Formula; Space group; Case; Method; Remark; Result
bulk InSb (F-43m) in which 6.25% of the indium sites are occupied by beryllium (impurity density 9.0×10²⁰ cm⁻³); -; neutral dopants in a periodic supercell, lattice constants fixed at the undoped r2SCAN+rVV10 values, without SOC; TASK on r2SCAN geometries; not checked against measurements; depth of the Fermi level below the VBM (pristine host, same hole density, compensating jellium) 0.322 eV
[Pt(C3H4N2)2(H2O)2]²⁺ complex in water; -; "square planar, singlet, ligand bound by 2 ring N, protonated at ring N ×2; ligand, in any protonation state: pyrazole"; ωB97M-V/SMD//B3LYP-D4 with 12 explicit outer waters; -; Σq_IAO(outer H2O) 0.52 e
bare hexagonal La2O3(0001); -; ordered monolayer of the sulfonic acid C18H38O3S (R-SO3H → RSO3* + H*, R = octadecyl, H* on a surface anion), 3.74 molecules per nm², 2 per cell; BEEF-vdW on rev-vdW-DF2 geometries; "this kind of calculation missed its lab check; such changes were mostly too negative; includes a rearrangement of the surface"; work function shift relative to the uncoated surface, from the vacuum potential step in the absence of band bending -0.14 eV
amorphous oxide with a metal composition of In:Ga:Zn = 3:2:1; -; "O atom (neighbours In at 2.18 Å (which has 5 O), In at 2.26 Å (6 O), In at 2.28 Å (6 O), In at 2.32 Å (5 O); 2.53 Å from the defect) at an O vacancy (charge +2; the missing O was bonded to 4 In; nearest metals In at 2.3 Å, In at 2.4 Å, In at 2.6 Å, In at 2.7 Å and Ga at 3.3 Å)"; r2SCAN ΔSCF; "not checked against measurements; a learned potential made the glass; the structure isn't a minimum in HSE06; without the cell's charged background, about 0.2 eV higher per unit of positive charge"; O 1s XPS binding energy shift vs. the mean over O atoms in the defect-free film -0.25 eV
amorphous Ga-Zn oxide (Ga:Zn = 2:1); -; "Zn atom (bonded to 4 O; 3.40 Å from the defect) at interstitial H (charge -1; as H on metal; nearest metals Ga at 1.6 Å, Ga at 2.0 Å, Ga at 2.5 Å, Ga at 3.1 Å and Zn at 3.4 Å)"; r2SCAN; "such values missed their lab check; a learned potential made the glass; usually not the lowest form at this charge; the sign means little, as η is near 1"; "electric quadrupole interaction constant C_Q(⁶⁷Zn) -21.9 MHz; EFG tensor asymmetry 0.93"
zinc-blende GaP; F-43m; Ga-on-P antisite, charge -1, spin 1/2, about Cs symmetry, nucleus: P with 4 Ga at 2.35 to 2.37 Å, 3.97 Å from the atom with the most spin; r2SCAN on HSE06 geometries; -; Voronoi spin population of the atom 0.034 electrons
clean InAs (111)B substrate with the (2×2) surface structure; -; reaction Zn(CH3)2(g) → ZnCH3* + CH3* (dissociative adsorption) at two atoms of one trimer (bare As and bare As), A = 1.92 nm² per surface cell; r2SCAN+rVV10; not checked against measurements; adsorption energy before reaction (negative if bound) -0.53 eV
one CO molecule on a free-standing h-BN monolayer with a pore of four hexagons fused like pyrene (16 atoms removed), each of the 10 pore-edge atoms saturated by one H; -; upper-side physisorption minimum, relaxed defect with inequivalent faces (one labelled upper); HSE06-D3(BJ) on r2SCAN+rVV10 geometries; -; computed E_LUMO − E_HOMO at Γ (122 sheet atoms per periodic cell) 4.77 eV